At the GGA-PBEsol level, La3TiAl2O9 (P4/mmm) (+2% biaxial strain in the (001) plane) shows a cell length a of 3.907 Å, a unit-cell edge length c of 11.31 Å, a density of 6.373 g/cc, a nearest-neighbor distance averaged over all atoms of 2.063 Å, a min. Al–1NN distance of 1.838 Å and a longest Al bond length in the first coordination shell of 1.953 Å.
At the GFN1-xTB (tight binding) level, B3P2As (I-4m2) (-0.5% uniaxial strain along [100]) shows an electron band mass of 0.43 m₀.